trigonal GaAl₂Sb₃ in No. 156, at 2 GPa
functional: GLLB-SC
calculated Eg^dir: 1.137 eV

Li2MgZnBi2 in P-4m2
functional: HSE06
calculated Eg^dir: 0.334 eV

tetragonal CsSn₂F₅ in No. 139
functional: rev-vdW-DF2
calculated Eg^dir: 2.978 eV

rhombohedral magnesium hafnate (MgHfO₃) in No. 161, on the lattice of MgTiO3
functional: HSE06
calculated Eg^dir: 7.352 eV

TeSe2 in C2, -3% uniaxial strain along [010], other dimensions held
functional: GLLB-SC
calculated Eg^dir: 1.641 eV

tetragonal YTeI in No. 129
functional: vdW-DF2
calculated Eg^dir: 1.147 eV

trigonal ZnHfN₂ in No. 156, +1.5% uniaxial strain along [0001]
functional: DD-r2SCANH
calculated Eg^dir: 3.788 eV

PbAg2S2 in P-3m1
functional: HSE06
calculated Eg^dir: 1.148 eV

trigonal AgTlGeF₆ in No. 149
functional: PBEsol
calculated Eg^dir: 2.926 eV

Mg2Zn2STe3 in Pmm2, on the lattice of Mg2Cd2STe3
functional: r²SCAN
calculated Eg^dir: 1.541 eV

orthorhombic Ti₂SnGeO₈ in No. 65, on the lattice of Hf2SnGeO8
functional: GW (G0W0@r2SCAN)
calculated Eg^dir: 2.684 eV

monoclinic ZrS₂Br₂ in No. 12, +2% biaxial strain in the (001) plane
functional: HSE06+D3
calculated Eg^dir: 2.404 eV
ΔE vs. the undeformed cell: 5.097 meV atom⁻¹
mean in-plane normal stress in the tension-positive convention: 1.542 GPa

SrMg3SnN4 in Cm
functional: r²SCAN
calculated Eg^dir: 1.419 eV

trigonal BaPBiO₆ in No. 149, on the lattice of BaVBiO6
functional: AM05
calculated Eg^dir: 0.675 eV

rhombohedral Li₂Cd₂PAs in No. 160
functional: PBEsol0
calculated Eg^dir: 1.511 eV

tetragonal ordered CdSe₀.₅Te₀.₅ in No. 122, at 2 GPa
functional: RS-DDH
calculated Eg^dir: 1.537 eV